First-principles data

LAK on r²SCAN geometries predicts that an In atom (bonded to 5 O; 3.85 Å from the defect) at an O vacancy holding two H (charge +2; as one H on metal and a hydroxyl; the missing O was bonded to 3 In and 1 Zn; nearest metals In at 1.9 Å, In at 2.3 Å, Zn at 2.6 Å, In at 2.8 Å and In at 3.4 Å) in amorphous mixed oxide of indium, gallium and zinc in the atomic proportions 10:1:1 (remark: such values missed their lab check, which had only other elements; a learned potential made the glass) has a QCC C_Q for In-115 of 174 MHz.

transition-state theory on rev-vdW-DF2//r²SCAN+rVV10 predicts that the etch step (*Si)2(*SiH)SnF + HF(g) → (*Si)(*SiH)SnF2 + *SiH (HF breaking the Sn-Si back bond; Sn in place of the reacting Si atom) on H-terminated Si(100)-(2×1) (one H per dimer atom) (1.18 nm² cell) (remark: r2SCAN+rVV10 missed its lab check on barriers) has a log₁₀ of the barrier-crossing rate (s⁻¹ per free site) from the gas phase at 25 °C and 1 Torr of -10.9, a log₁₀ of the barrier-crossing rate (s⁻¹ per free site) from the gas phase at 250 °C and 1 Torr of -4.9, a log₁₀ of the barrier-crossing rate (s⁻¹ per free site) from the gas phase at 600 °C and 1 Torr of -1.6, a log base 10 of the per-second reaction rate constant of the adsorbed species at 25 °C of -10.1, a log base 10 of the per-second reaction rate constant of the adsorbed species at 250 °C of -0.2 and a log base 10 of the per-second reaction rate constant of the adsorbed species at 600 °C of 5.1.

ωB97M-V/SMD//B3LYP-D4 gives the aqueous cleavage of the Si-N bond of Si(OSi(OH)3)(OH)2-NHSiH3 (a cluster model of nitride with silica on it) by water (helped by H3PO4) (3 further explicit waters, etchant at 1 mol/L, associative path) (remark: this method missed its lab check; ωB97M-V's Si-N barriers are far below those from measured etch rates) an electronic part (gas phase) of the Gibbs activation barrier at 25 °C of -112.5 kJ mol⁻¹, a solvation part of ΔG_act (continuum model, T = 25 °C) of 61.1 kJ mol⁻¹, a ZPE correction to the activation free energy at 25 °C of 23.8 kJ mol⁻¹, a thermal enthalpy part of the Gibbs energy barrier at 25 °C of -7.1 kJ mol⁻¹ and an entropic contribution (−TΔS‡) to the Gibbs free energy of activation at 25 °C of 73.8 kJ mol⁻¹.

PBE0-D3(BJ)//ωB97X-D3(BJ) gives the gas-phase dissociative electron attachment e⁻ + SiOCl2 → SiCl2⁻ + O (remark: not checked against measurements) a thermodynamic energy threshold E_thr at 0 K of 4.03 eV.

RPBE//rev-vdW-DF2 predicts that chlorine abstraction from CpTiCl3* by AlH3* to yield CpTiCl2* and AlH3Cl* on the Al-terminated (110) surface of γ-TiAl (remark: may include the slab's own magnetism; the path may rise further; only an estimate, as no saddle converged; further bonds break past the saddle) has a transition-state energy relative to the separately adsorbed reactants of 0.40 eV.

scalar-relativistic PBE0 predicts that the isolated neutral Al–Pt diatomic system (lowest electronic state found, relative to the separate atoms) (remark: not checked against measurements; lacks spin-orbit coupling, which matters here) has an interatomic potential at 0.9 Å of 184.1 eV, an interatomic potential at 1 Å of 116.3 eV, an interatomic potential at 1.1 Å of 72.12 eV, an interatomic potential at 1.2 Å of 44.36 eV, an interatomic potential at 1.3 Å of 26.72 eV and an interatomic potential at 1.4 Å of 15.36 eV.

r²SCAN+rVV10 predicts that wurtzite AlN with 4.17% Be and 4.17% Sn on the cation sublattice (stress-free, one quasi-random Al44Be2Sn2N48 cell, single domain) (remark: not checked against measurements) has an elastic modulus C11 of 396 GPa, an elastic modulus C12 of 137 GPa, an elastic modulus C13 of 106 GPa, an elastic modulus C33 of 376 GPa and an elastic modulus C44 of 118 GPa.

optB88-vdW//rev-vdW-DF2 gives the reaction Ir(EtCp)(cod)* + O* → Ir(cod)* + cyclo[C(CH2CH3)(O)CHCHCHCH]* on Ir(111) precovered with 5.0 O per nm² (1.61 nm² cell, cod: 1,5-cyclooctadiene) (remark: the same calculation in rev-vdW-DF2 missed its lab check on clean surfaces' barriers; only an estimate, as no saddle converged; DFT didn't follow the whole path) a transition-state energy relative to the separately adsorbed reactants of 1.95 eV.

r²SCAN + T-matrix and Boltzmann transport gives P incorporated on the B sublattice in zinc blende boron arsenide (charge +2, no free-carrier scattering) (remark: this method missed its lab check on dopants that give free carriers) a concentration of defects at which the phonon thermal conductivity at 300 K falls by 10% of 1.1e+18 cm^-3 and a concentration of defects at which the phonon thermal conductivity at 300 K falls by 50% of 1.4e+19 cm^-3.

r²SCAN+rVV10 gives Nd-doped polar orthorhombic Hf0.5Zr0.5O2 (Pca2₁) with Nd on 12.5% of cation sites and charge-compensating vacancies on 3.12% of O sites (stress-free, one quasi-random Hf14Zr14Nd4O62 cell, lowest unconstrained path found for polarization reversal in 32 formula units) (remark: 4f levels left out) a volume per cation at the transition state of 34.72 Å³ and a calculated band gap E_g (at the transition state) of 3.88 eV.

ωB97M-V//ωB97X-D3(BJ) predicts that the gas-phase dissociation Sn(NHMe)(NEtMe)⁻ → Sn(NHMe)⁻ + NEtMe (remark: not checked against measurements) has a dissociation energy (T = 0 K) of 2.34 eV.

PBEsol ΔSCF on HSE06 geometries gives a Hf atom (bonded to 7 O at 2.02 to 2.25 Å; 6.4 Å into the orthorhombic Hf0.5Zr0.5O2 from the interface) in a stack of orthorhombic Hf0.5Zr0.5O2(100) on amorphous SiO2 (remark: atoms' shifts narrowly missed their lab check; one small model of the interface; the alloy is an ordered stand-in; the frozen core made Hf's shifts 21% too large in test molecules) a Hf 4f core-level shift (CLS) from the average BE inside the orthorhombic Hf0.5Zr0.5O2 layer of 0.00 eV, an initial-state part of the Hf 4f shift (relative to the mean line inside the orthorhombic Hf0.5Zr0.5O2) of 0.00 eV and a final-state (screening) part of the Hf 4f shift (relative to the mean line inside the orthorhombic Hf0.5Zr0.5O2) of 0.00 eV.

HSE06 ΔSCF on r²SCAN geometries predicts that As incorporated on the N sublattice in beta-silicon nitride (charge +2, on the N site with 3 Si at 1.73 Å, atom: Si with 3 N at 1.69 to 1.70 Å and 1 As at 2.24 Å, 2.2 Å from the defect) (remark: such values missed their lab check; the frozen core may make Si's shifts 10 to 20% too large) has a Si 2p binding energy shift with respect to the pristine bulk of 0.86 eV.

PBEsol ΔSCF on r²SCAN+rVV10 geometries predicts that a Cl atom (bonded to 3 Ru of the surface) of reacted MoCl5 (split into Cl4Mo (on Ru) and Cl (on Ru)) on Ru(0001), with a quarter layer of O in hcp hollows (2×2) (coverage 0.99 per nm²) (remark: its lab check passed, but had no case like this; other products may be lower) has a BE(Cl 2p3/2) relative to the Fermi edge with single-line experimental calibration of 198.52 eV.

DLPNO-CCSD(T)/CBS//B3LYP-D4 plus ωB97M-V/SMD solvation gives the aqueous cleavage of the Si-H bond of SiH(SiH3)2-H (a cluster model of silicon) by water (4 further explicit waters, in pure water, associative path) (remark: this method missed its lab check) a Gibbs energy of activation at 25 °C taken as the largest increase from the reactants or any preceding minimum of 141.4 kJ mol⁻¹ and a lg(k/s⁻¹) per bond from Eyring theory in pure H2O at 25 °C of -12.0.

r²SCAN predicts that Ar diffusing interstitially in NiAl (nickel monoaluminide) in Pm-3m, no. 221 (at the highest saddle for diffusion in three dimensions, Ar next to 2 Ni and 3 Al, host Al displaced off the lattice sites) has a lower vibrational energy ħω of Ar perpendicular to the migration path (host atoms fixed) of 38 meV and a higher vibrational energy ħω of Ar perpendicular to the migration path (host atoms fixed) of 41 meV.

scalar-relativistic r²SCAN gives the isolated neutral Rb–La diatomic system (lowest electronic state found, the interaction energy over the bare nuclei's repulsion) (remark: not checked against measurements; r2SCAN's free La atom has a configuration that isn't the lowest in CCSD(T)) a Coulomb screening factor for atoms 1.1 Å apart of 0.00657, a Coulomb screening factor for atoms 1.2 Å apart of 0.00502, a Coulomb screening factor for atoms 1.3 Å apart of 0.00382, a Coulomb screening factor for atoms 1.4 Å apart of 0.00290, a Coulomb screening factor for atoms 1.5 Å apart of 0.00220 and a Coulomb screening factor for atoms 1.6 Å apart of 0.00167.

a collision-limit estimate on r²SCAN-D4//PBE0-D3(BJ) gives the gas-phase reaction HfH(OMe)3 → HfH(OMe)2 + OMe (remark: not checked against measurements) an upper-bound log10 k(p→∞) at 200 °C, with k in s⁻¹ of -35.3, an upper-bound log10 k(p→∞) at 300 °C, with k in s⁻¹ of -25.7 and an upper-bound log10 k(p→∞) at 400 °C, with k in s⁻¹ of -19.0.

scalar-relativistic MP2 gives the isolated neutral Ar–Au diatomic system (lowest electronic state found, classical scattering by the repulsive part of the potential, by centre-of-mass energy) (remark: not checked against measurements) a momentum-transfer cross section at 100 eV of 4.34 Å², a momentum-transfer cross section at 300 eV of 2.71 Å² and a momentum-transfer cross section at 1000 eV of 1.50 Å².

scalar-relativistic r²SCAN gives the isolated neutral Sc–Rb diatomic system (lowest electronic state found, positive if the Rb end is positive) a dipole moment at a separation of 0.6 Å of 2.68 D, a dipole moment at a separation of 0.7 Å of 1.96 D, a dipole moment at a separation of 0.8 Å of 0.79 D, a dipole moment at a separation of 0.9 Å of 0.99 D, a dipole moment at a separation of 1 Å of 0.56 D and a dipole moment at a separation of 1.1 Å of 0.32 D.

r²SCAN+rVV10 gives antipolar orthorhombic (Pbca) HfO2 (clamped to the polar phase's (011) plane at +3% biaxial strain, in its own lowest orientation) an average QTAIM atomic charge of Hf of 2.73 e and an average QTAIM atomic charge of O of -1.37 e.

HSE06 on r²SCAN geometries predicts that a Zn atom (bonded to 4 O at 1.94 to 2.11 Å) in amorphous mixed oxide of indium, gallium and zinc in the atomic proportions 3:1:1 (defect-free, quenched sample 4) (remark: such values missed their lab check; a learned potential made the glass) has a ⁶⁷Zn quadrupole coupling C_Q (eQV_zz/h) of 21.5 MHz.

r²SCAN+rVV10//rev-vdW-DF2 gives Hf(BH4)4 in solid form (molecular crystal, space group P-43m, 1 formula unit per primitive cell, hypothetical packing copied from the Zr analogue) (remark: the same calculation in rev-vdW-DF2 missed its lab check on differences between like compounds; melting and decomposition are ignored; the crystal has an imaginary mode) a base-10 logarithm of the vapor pressure in Pa at -25 °C of 2.5, a base-10 logarithm of the vapor pressure in Pa at 25 °C of 4.3, a base-10 logarithm of the vapor pressure in Pa at 75 °C of 5.5 and a subl. temp. (VP = 1 mmHg) of 239 K.

HSE predicts that Sc-substituted m-phase HfO2 (P21/c) with a Sc cation fraction of 6.25% and a compensating O-vacancy fraction of 1.56% (stress-free, one quasi-random Hf30Sc2O63 cell) (remark: not checked against measurements) has a calculated band gap E_g (counting any defect levels) of 5.27 eV.